Calculated properties

Within LDA, ordered Si0.5Sn0.5 in P3m1, #156 is found to have a calculated band gap of 0.25 eV.